Calculated properties

Task: estimate the scalar-relativistic Hartree-Fock result for the vanadium–nickel neutral-atom pair in isolation (state: lowest found, energy reference: free atoms) (remark: not checked against measurements).
Answer: pair potential V(r) at r = 0.5 Å 1102.2 eV, pair potential V(r) at r = 0.6 Å 562.1 eV, pair potential V(r) at r = 0.7 Å 308.2 eV, pair potential V(r) at r = 0.8 Å 180.7 eV, pair potential V(r) at r = 0.9 Å 110.2 eV and pair potential V(r) at r = 1 Å 68.31 eV

Task: estimate the scalar-relativistic MP2 result for the sulfur–manganese neutral-atom pair in isolation (state: lowest found, energy reference: free atoms) (remark: not checked against measurements).
Answer: pair potential V(r) at r = 0.2 Å 7684.3 eV, pair potential V(r) at r = 0.25 Å 4898.6 eV, pair potential V(r) at r = 0.3 Å 3205.9 eV, pair potential V(r) at r = 0.35 Å 2179.6 eV, pair potential V(r) at r = 0.4 Å 1531.4 eV and pair potential V(r) at r = 0.45 Å 1103.1 eV

Task: estimate the scalar-relativistic PBE0 result for the chlorine–tungsten neutral-atom pair in isolation (state: lowest found, energy reference: free atoms) (remark: not checked against measurements; lacks spin-orbit coupling, which matters here).
Answer: pair potential V(r) at r = 1.6 Å 5.767 eV, pair potential V(r) at r = 1.8 Å -0.572 eV and pair potential V(r) at r = 2 Å -3.297 eV

Task: estimate the scalar-relativistic LDA result for an isolated pair of neutral Sc and Ga atoms (lowest electronic state found, relative to the separate atoms) (remark: not checked against measurements).
Answer: pair potential V(r) at r = 0.5 Å 1158.5 eV, pair potential V(r) at r = 0.6 Å 616.9 eV, pair potential V(r) at r = 0.7 Å 358.6 eV, pair potential V(r) at r = 0.8 Å 223.3 eV, pair potential V(r) at r = 0.9 Å 144.0 eV and pair potential V(r) at r = 1 Å 93.82 eV

Task: estimate the scalar-relativistic LDA result for the rubidium–lanthanum neutral-atom pair in isolation (state: lowest found, energy reference: free atoms) (remark: not checked against measurements).
Answer: pair potential V(r) at r = 1.4 Å 59.96 eV, pair potential V(r) at r = 1.5 Å 41.85 eV, pair potential V(r) at r = 1.6 Å 29.45 eV, pair potential V(r) at r = 1.8 Å 14.69 eV, pair potential V(r) at r = 2 Å 7.028 eV and pair potential V(r) at r = 2.2 Å 3.049 eV

Task: estimate the scalar-relativistic CCSD(T) result for the calcium–platinum neutral-atom pair in isolation (state: lowest found, energy reference: free atoms) (remark: not checked against measurements; lacks spin-orbit coupling, which matters here).
Answer: pair potential V(r) at r = 1 Å 146.2 eV, pair potential V(r) at r = 1.1 Å 91.27 eV, pair potential V(r) at r = 1.2 Å 56.93 eV, pair potential V(r) at r = 1.3 Å 34.98 eV, pair potential V(r) at r = 1.4 Å 20.89 eV and pair potential V(r) at r = 1.5 Å 11.87 eV

Q: What does scalar-relativistic MP2 give for the neon–tantalum neutral-atom pair in isolation (state: lowest found, energy reference: free atoms) (remark: not checked against measurements; lacks spin-orbit coupling, which matters here)?
A: The pair potential V(r) at r = 2.4 Å is 0.393 eV, the pair potential V(r) at r = 2.6 Å is 0.251 eV, the pair potential V(r) at r = 2.8 Å is 0.156 eV and the pair potential V(r) at r = 3 Å is 0.092 eV.

Task: estimate the scalar-relativistic r2SCAN result for the iron–tin neutral-atom pair in isolation (state: lowest found, energy reference: free atoms) (remark: not checked against measurements).
Answer: pair potential V(r) at r = 0.3 Å 8232.4 eV, pair potential V(r) at r = 0.35 Å 5552.3 eV, pair potential V(r) at r = 0.4 Å 3876.0 eV, pair potential V(r) at r = 0.45 Å 2799.5 eV, pair potential V(r) at r = 0.5 Å 2039.6 eV and pair potential V(r) at r = 0.6 Å 1082.4 eV

Task: estimate the scalar-relativistic PBE0 result for an isolated pair of neutral Na and Rh atoms (lowest electronic state found, relative to the separate atoms) (remark: not checked against measurements).
Answer: pair potential V(r) at r = 0.5 Å 967.4 eV, pair potential V(r) at r = 0.6 Å 538.1 eV, pair potential V(r) at r = 0.7 Å 319.7 eV, pair potential V(r) at r = 0.8 Å 199.6 eV, pair potential V(r) at r = 0.9 Å 127.2 eV and pair potential V(r) at r = 1 Å 80.99 eV

Task: estimate the scalar-relativistic LDA result for the rubidium–gold neutral-atom pair in isolation (state: lowest found, energy reference: free atoms) (remark: not checked against measurements).
Answer: pair potential V(r) at r = 1.4 Å 40.07 eV, pair potential V(r) at r = 1.5 Å 25.51 eV, pair potential V(r) at r = 1.6 Å 15.95 eV, pair potential V(r) at r = 1.8 Å 5.443 eV, pair potential V(r) at r = 2 Å 0.717 eV and pair potential V(r) at r = 2.2 Å -1.501 eV

Q: What does scalar-relativistic LDA give for an isolated pair of neutral Co and Os atoms (lowest electronic state found, relative to the separate atoms) (remark: not checked against measurements)?
A: The pair potential V(r) at r = 0.35 Å is 7328.2 eV, the pair potential V(r) at r = 0.4 Å is 4942.2 eV, the pair potential V(r) at r = 0.45 Å is 3447.3 eV, the pair potential V(r) at r = 0.5 Å is 2470.6 eV, the pair potential V(r) at r = 0.6 Å is 1321.0 eV and the pair potential V(r) at r = 0.7 Å is 713.0 eV.

Task: estimate the scalar-relativistic ωB97M-V result for the calcium–osmium neutral-atom pair in isolation (state: lowest found, energy reference: free atoms) (remark: not checked against measurements; lacks spin-orbit coupling, which matters here).
Answer: pair potential V(r) at r = 1.6 Å 6.601 eV, pair potential V(r) at r = 1.8 Å 1.947 eV, pair potential V(r) at r = 2 Å 0.313 eV and pair potential V(r) at r = 2.2 Å -0.508 eV